Computed values

| Formula | Symmetry | System | Theory | Remark | Substitution energy E_sub [eV] |
|---|---|---|---|---|---|
| Ni-Sn compound Ni7Sn | Fm-3m, #225 | cobalt at the nickel position (Co_Ni) (next to 12 Ni), 1 in 28 | r2SCAN meta-GGA | doubtful | -0.1 |
| SrLa2AlO | P2/m | B substituting for O, 1 in 6 | r2SCAN meta-GGA | - | 7.2 |
| VNbCSn | P-3m1, #164 | zirconium at the vanadium position (Zr_V), 1 in 8 | r2SCAN meta-GGA | - | -0.6 |
| Ca-In-Sn compound Ca2In8Sn | Cmmm, #65 | hafnium at the calcium position (Hf_Ca), 1 in 6 | optPBE-vdW | doubtful: it includes the strain energy of another functional's geometry | 1.6 |
| Ga5AlAs5Sb | Cm | P substituting for Sb, 1 in 4 | r2SCAN+SOC | doubtful: it includes the strain energy of another functional's geometry | -0.8 |
| iron aluminum silicide Fe2Al3Si | Fd-3m, #227 | antimony at the iron position (Sb_Fe), 1 in 8 | rMS-RPBEl | doubtful: it includes the strain energy of another functional's geometry | 3.7 |
| A15 Nb3Te | - | iodine at the tellurium position (I_Te), 1 in 8 | HSE06 hybrid DFT | - | 2.4 |
| Ni-Ga-Sn compound NiGaSn | F-43m, #216 | silicon at the gallium position (Si_Ga), 1 in 8 | DFT-LDA | doubtful: it includes the strain energy of another functional's geometry | 0.3 |
| GaGeSb | P-3m1, #164 | arsenic at the germanium position (As_Ge), 1 in 8 | r2SCAN+SOC | - | 0.4 |
| δ-WN | P-6m2 | La substituting for W, 1 in 18 | r2SCAN+SOC | doubtful: it includes the strain energy of another functional's geometry | -1.3 |
| francium manganese chloride FrMnCl3 | P63/mmc, #194 | bismuth at the manganese position (Bi_Mn), 1 in 6 | r2SCAN meta-GGA | - | 3.6 |
| Ti4Ga2CN | P-3m1, #164 | lead at the titanium position (Pb_Ti) (next to 3 C), 1 in 16 | DFT-LDA | doubtful: it includes the strain energy of another functional's geometry | 5.3 |